DFT results

* amorphous multicomponent oxide with In, Ga and Zn cations in a mole ratio of 1:1:2, O atom (of those within 4 Å) whose 1s level changes most at interstitial H (charge -1): LAK ΔSCF on r2SCAN geometries (remark: not checked against measurements; a learned potential made the glass; without the cell's charged background, about 0.2 eV higher per unit of positive charge; some sites include a lasting rearrangement of the glass; most sites probably have a lower form) O 1s ⟨ΔE$_b$⟩ over 33 sites (zero at the mean O binding energy of the film without defects) -0.29 eV, O 1s core-level binding energy shift relative to the O average in the defect-free film (minimum over 33 sites) -1.04 eV, maximum ΔE$_B$(O 1s) over 33 sites, referenced to the mean for O in the defect-free film 0.45 eV, O 1s core-level binding energy shift relative to the O average in the defect-free film, averaged over the 4 sites bonded to 2 In and 1 Ga -0.51 eV, O 1s BE shift vs. the defect-free film's O mean (average of the 3 sites with 2 In, 1 Ga, and 1 Zn nearest neighbors) -0.36 eV
* amorphous In-Ga-Zn oxide (In:Ga:Zn = 1:3:6), O atom (neighbours Zn at 1.90 Å (which has 4 O), Zn at 1.93 Å (3 O), Zn at 1.98 Å (2 O); 2.61 Å from the defect) at an O vacancy with one H 2.9 Å away (charge -1; as H on metal; the missing O was bonded to 1 Ga and 3 Zn; the metals nearest to the vacant site are Zn at 1.7 Å, Ga at 1.7 Å, Zn at 1.7 Å, Zn at 2.6 Å and Zn at 2.9 Å): LAK ΔSCF on r2SCAN geometries (remark: not checked against measurements; a learned potential made the glass; metals trap two of the electrons, and in HSE06 such forms are almost never as stable as charge +1; without the cell's charged background, about 0.2 eV higher per unit of positive charge) O 1s chemical shift in binding energy, referenced to the average of all O sites in the defect-free film -1.11 eV
* amorphous InGaZnO4, O atom (neighbours Ga at 1.83 Å (which has 4 O), In at 2.18 Å (6 O), In at 2.21 Å (6 O); 3.71 Å from the defect) at an O vacancy with one H 2.3 Å away (charge -1; as H on metal; the missing O was bonded to 1 In and 2 Ga; the metals nearest to the vacant site are Ga at 1.5 Å, Zn at 1.6 Å, Zn at 2.3 Å, Ga at 2.5 Å and Ga at 3.0 Å): r2SCAN ΔSCF (remark: not checked against measurements; a learned potential made the glass; metals trap two of the electrons, and in HSE06 such forms are almost never as stable as charge +1; without the cell's charged background, about 0.2 eV higher per unit of positive charge) O 1s chemical shift in binding energy, referenced to the average of all O sites in the defect-free film -0.12 eV
* amorphous In-Zn oxide (In:Zn = 1:3), O atom (neighbours Zn at 2.05 Å (which has 4 O), In at 2.07 Å (5 O), In at 2.15 Å (5 O), In at 2.39 Å (5 O); 3.62 Å from the defect) at an O vacancy holding one H (charge -1; as H on metal; the missing O was bonded to 2 In and 2 Zn; nearest metals Zn at 1.9 Å, In at 1.9 Å, Zn at 2.1 Å, In at 2.4 Å and Zn at 2.7 Å): HSE06 ΔSCF on r2SCAN geometries (remark: not checked against measurements; a learned potential made the glass; it may ionize in a larger cell; metals trap two of the electrons, and in HSE06 such forms are almost never as stable as charge +1; without the cell's charged background, about 0.2 eV higher per unit of positive charge) O 1s chemical shift in binding energy, referenced to the average of all O sites in the defect-free film -0.02 eV
* amorphous In-Zn oxide (In:Zn = 2:1), O atom (neighbours Zn at 2.05 Å (which has 5 O), In at 2.13 Å (6 O), In at 2.15 Å (6 O), In at 2.17 Å (6 O)), defect-free, quenched sample 3: r2SCAN ΔSCF (remark: not checked against measurements; a learned potential made the glass) O 1s chemical shift in binding energy, referenced to the average of all O sites in the defect-free film -0.03 eV
* a-Al$_2$O$_3$ on a-InGaZnO$_4$, O atom (bonded to 3 Al at 1.78 to 1.84 Å; 2.4 Å from the defect's centre; 5.3 Å into the amorphous Al2O3 from the other interface) at an O vacancy (charge 0; 5.1 Å into the amorphous Al2O3 from the interface) in a stack: r2SCAN ΔSCF on HSE06 geometries (remark: atoms' shifts narrowly missed their lab check; one small model of the interface) ΔBE(O 1s) vs. the interior mean of defect-free amorphous Al$_2$O$_3$ 0.06 eV
* α-cristobalite SiO2(101) with 4.9 single silanols per nm², O atom (in C4H10InO3; bonded to O and In; accepting an H bond from O) of the adsorbed product of the step O-InEt2* + O3 → O-InEt(OOOEt)* (earlier: InEt3 binds at O-H and loses Et as C2H6), coverage 0.61 per nm²: PBEsol ΔSCF on r2SCAN+rVV10 geometries (remark: not checked against measurements; the product may have lower forms) O 1s core-electron binding energy shift (ΔCEBE) relative to O bound to O in an isolated O$_3$ molecule -3.94 eV
* heterostructure of SiO$_2$ on 4H-SiC with (1-100) substrate orientation, O atom (bonded to 2 Si at 1.63 to 1.64 Å with an angle of 157°; 2.2 Å from the defect's centre; 3.5 Å into the amorphous SiO2 from the interface) at an O vacancy (charge 0; 2.6 Å into the amorphous SiO2 from the interface) in a stack: HSE06 ΔSCF (remark: atoms' shifts narrowly missed their lab check; one small model of the interface) ΔBE(O 1s) vs. the interior mean of defect-free amorphous SiO$_2$ -0.26 eV